DFT results

Crystal  System  Theory  Remark  Dipolar hyperfine coupling constant of ¹⁸¹Ta (T in A∥ = a_iso + 2T) [MHz]
monoclinic HfO₂  aluminum-tantalum pair (AlHf–TaHf), charge -1, spin 1/2, about C1 symmetry, nucleus: Ta with 7 O at 2.02 to 2.23 Å, part of the defect and with the most spin  PBEsol on HSE06 geometries  transition-metal guests' couplings missed their lab check; the orbital term is left out, and may be large; the isotropic part lacks core polarization  67.0